Calculated properties

Compound  Space group  Case  lab value  Theory  Remark  Result
dhcp Al  P63/mmc  (10-10) surface, 12.4 Å film  Al (phase not stated): work function = 4.3 eV (very clean surface, typical value)  LDA  -  work function 3.99 eV
corundum-type gallium oxide  -  (0001) slab, film thickness 6.7 Å  bulk Ga2O3 (α, corundum, R-3c): band gap = 5.1 eV  HSE06@PBE  -  calculated band gap 4.87 eV
TaSiC2  R3m  neutral Si vacancy, 28-atom cell  -  PBEsol  -  mean outward shift of the defect site's first shell of neighbours 0.342 Å; largest shift of a host atom 0.394 Å
fcc platinum  -  (1 1 0) slab, film thickness 15.2 Å  -  PBEsol  -  density of states within about 0.2 eV of the Fermi level 1.834 states/eV per atom
HfTi₂N₃ (hafnium titanium nitride)  Immm  -  -  PBE  -  volume 10.4 Å³ per atom
Zn4Se2STe  Pmm2  -  -  PBE  -  formation energy -0.65 eV per atom
D022 VAl3  I4/mmm  -  -  r²SCAN+SOC  -  density of states within about 0.4 eV of the Fermi level 0.203 states/eV per atom
stishovite (silica)  -  (0 0 1) slab, film thickness 5.4 Å  SiO2 (amorphous): mean surface energy = 0.259 J/m² (296 K, surface enthalpy, dried precipitated silica gel, heat of solution calorimetry)  r²SCAN+D4  doubtful: it includes the strain energy of another functional's geometry  surface energy 1.47 J/m²
C49 zirconium disilicide  -  (0 0 1) slab, film thickness 3.7 Å  -  PBEsol  -  density of states within about 0.2 eV of the Fermi level 0.544 states/eV per atom
Al₄PAsSb₂  Cm  -  -  MACE-MPA-0 (machine-learned potential)  -  volume 25.5 Å³ per atom
NiTi intermetallic  -  (010) film, ~10 Å thick, outermost Ni replaced by Co  -  PBEsol  -  work function 4.34 eV
ZrSiC₂  P3m1  -  -  PBE  -  lattice constant a 3.324 Å; lattice constant c 16.86 Å